Task: estimate the PBEsol ΔSCF on r²SCAN+rVV10 geometries result for a C atom (bonded to 3 H and C; one of 2 alike) of intact adsorbed 3-hexyne on pristine TiN (100) facet (coverage 0.86 per nm²) (remark: its lab check passed, but had no case like this; a bond of the surface opens; the hole is probably overscreened in this small cell).
Answer: Fermi-referenced C 1s XPS binding energy calibrated to a single measured peak 285.59 eV

Q: What does PBEsol ΔSCF on r²SCAN+rVV10 geometries give for a C atom (in C3H9Si; bonded to 3 H and Si; one of 3 alike) of the adsorbed product of the step N-H* + SiMe3(NMe2) → N-SiMe3* + HNMe2 on amorphous Si₃N₄ with NH₂ and NH surface densities of 4.3 and 4.3 nm⁻², respectively (coverage 0.86 per nm²) (remark: its lab check passed, but had no case like this; one small patch, and a learned potential made the glass; the surface is metastable, as it has a lower form; the product may have lower forms)?
A: The BE(C 1s) relative to E_vac of the surface prior to adsorption (single-line experimental calibration) is 288.37 eV.

Q: What does r²SCAN ΔSCF on r²SCAN+rVV10 geometries give for a C atom (in CH3; bonded to 3 H, and to 3 W of the surface) of reacted Pt(MeCp)Me3 (split into C8H13Pt (on W) and CH3 (on W)) on bare (110)-oriented tungsten surface (coverage 0.88 per nm²) (remark: its lab check passed, but had no case like this; other products may be lower)?
A: The Fermi-referenced C 1s XPS binding energy calibrated to a single measured peak is 284.14 eV.

Q: What does PBEsol ΔSCF on r²SCAN+rVV10 geometries give for a C atom (bonded to H and 2 C; one of 5 alike) of intact adsorbed aniline on amorphous HfO₂ bearing 6.7 OH groups per square nanometer (coverage 0.84 per nm²) (remark: its lab check passed, but had no case like this; one small patch, and a learned potential made the glass)?
A: The BE(C 1s) relative to E_vac of the surface prior to adsorption (single-line experimental calibration) is 289.46 eV.

Q: What does HSE06 ΔSCF on r²SCAN+rVV10 geometries give for a C atom (in a molecule with no bond to the surface; bonded to H and 3 F) of intact adsorbed CHF3 on pristine surface of amorphous InGaZnO₄ (coverage 0.86 per nm²) (remark: its lab check passed, but had no case like this; one small patch, and a learned potential made the glass; less sure, as electrons probably drifted into a level that the hole pulls down)?
A: The BE(C 1s) relative to E_vac of the surface prior to adsorption (single-line experimental calibration) is 298.62 eV.

Q: What does PBEsol ΔSCF on r²SCAN+rVV10 geometries give for a C atom (bonded to 3 H and Si; one of 3 alike) of intact adsorbed SiMe3(NEt2) on dried amorphous SiO₂ surface with strained, exposed Si and a free OH density of 1.4 nm⁻² (coverage 0.69 per nm²) (remark: its lab check passed, but had no case like this; one small patch, and a learned potential made the glass; the surface is metastable, as it has a lower form)?
A: The BE(C 1s) relative to E_vac of the surface prior to adsorption (single-line experimental calibration) is 290.57 eV.

Task: estimate the r²SCAN ΔSCF on r²SCAN+rVV10 geometries result for a C atom (bonded to H and 2 C; one of 4 alike) of intact adsorbed benzotriazole on bare, unpassivated (001) surface of the C54 polymorph of TiSi₂ (coverage 0.64 per nm²) (remark: its lab check passed, but had no case like this; the thin slab distorts; the surface is metastable, as it has a lower form).
Answer: Fermi-referenced C 1s XPS binding energy calibrated to a single measured peak 284.84 eV

Task: estimate the r²SCAN ΔSCF on r²SCAN+rVV10 geometries result for a C atom (bonded to 3 F and C; one of 2 alike) of intact adsorbed hexafluoroacetylacetone (enol) on clean Si(100)-p(2×2) with buckled dimers (coverage 0.85 per nm²) (remark: its lab check passed, but had no case like this; less sure, as electrons probably drifted into a level that the hole pulls down).
Answer: BE(C 1s) relative to E_vac of the surface prior to adsorption (single-line experimental calibration) 297.21 eV

Q: What does RPBE ΔSCF on r²SCAN+rVV10 geometries give for a C atom (in C2F3O2; bonded to 2 O and C) of reacted CF3COOH (split into C2F3O2 (on Mo) and H (on Mo)) on (110) surface of molybdenum with a 2×1 superstructure of oxygen in threefold hollows at half-monolayer coverage (coverage 0.89 per nm²) (remark: its lab check passed, but had no case like this; other products may be lower)?
A: The Fermi-referenced C 1s XPS binding energy calibrated to a single measured peak is 287.22 eV.

Q: What does RPBE ΔSCF on r²SCAN+rVV10 geometries give for a C atom (in C9H15Pt; bonded to H, 2 C and Pt, and to Ir of the surface; one of 2 alike) of the adsorbed product of the step Pt(MeCp)Me3 → C9H15Pt* + H* (Pt(MeCp)Me3 dissociates at a C-H bond of the ring's methyl) on bare Ir(111) (coverage 0.98 per nm²) (remark: its lab check passed, but had no case like this; the product may have lower forms)?
A: The Fermi-referenced C 1s XPS binding energy calibrated to a single measured peak is 284.66 eV.

Task: estimate the PBEsol ΔSCF on r²SCAN+rVV10 geometries result for a C atom (in C6H5CoO; bonded to H, 2 C and Co; one of 5 alike) of reacted CoCp(CO)2 (split into C6H5CoO (on Ru) and CO (on Ru)) on bare (0001)-oriented ruthenium surface (coverage 0.99 per nm²) (remark: its lab check passed, but had no case like this; other products may be lower).
Answer: Fermi-referenced C 1s XPS binding energy calibrated to a single measured peak 284.27 eV

Q: What does PBEsol ΔSCF on r²SCAN+rVV10 geometries give for a C atom (in CH3O3S; bonded to 3 H and S) of reacted MeSO3H (split into CH3O3S (on Al) and H (on O)) on amorphous Al2O3 with 7.2 OH per nm² (coverage 0.90 per nm²) (remark: its lab check passed, but had no case like this; one small patch, and a learned potential made the glass; the surface is metastable, as it has a lower form; other products may be lower)?
A: The BE(C 1s) relative to E_vac of the surface prior to adsorption (single-line experimental calibration) is 291.31 eV.

Task: estimate the PBEsol ΔSCF on r²SCAN+rVV10 geometries result for a C atom (bonded to 3 H and C) of gaseous ethoxytrimethylsilane (SiMe3(OEt)) (isolated molecule).
Answer: binding energy E_b of the carbon 1s level with respect to the vacuum level on a scale anchored to one measured peak 290.53 eV and E_B(C 1s) − E_B(C 1s of C bonded to 4 H in gas-phase CH₄) -0.31 eV

Task: estimate the HSE06 ΔSCF on r²SCAN+rVV10 geometries result for a C atom (in C6H5S; bonded to H and 2 C; one of 5 alike) of reacted PhSH (split into C6H5S (on Zr) and H (on O)) on monoclinic ZrO₂(-111) hydroxylated to 4.5 bridged OH groups/nm² (coverage 0.75 per nm²) (remark: its lab check passed, but had no case like this; other products may be lower).
Answer: BE(C 1s) relative to E_vac of the surface prior to adsorption (single-line experimental calibration) 288.94 eV

Task: estimate the RPBE ΔSCF on r²SCAN+rVV10 geometries result for a C atom (bonded to 3 H and O; one of 4 alike) of gaseous tetramethoxotin (Sn(OMe)4) (isolated molecule).
Answer: binding energy E_b of the carbon 1s level with respect to the vacuum level on a scale anchored to one measured peak 291.96 eV and E_B(C 1s) − E_B(C 1s of C bonded to 4 H in gas-phase CH₄) 1.12 eV

Task: estimate the PBEsol ΔSCF on r²SCAN+rVV10 geometries result for a C atom (in CH3; bonded to 3 H, and to Si of the surface) of reacted AlMe2Cl (split into CH3AlCl (on Ni and Si) and CH3 (on Si)) on bare Pnma-NiSi(010) (shortest cell edge along b) (coverage 0.89 per nm²) (remark: its lab check passed, but had no case like this; the thin slab distorts; the surface is metastable, as it has a lower form; other products may be lower).
Answer: Fermi-referenced C 1s XPS binding energy calibrated to a single measured peak 283.58 eV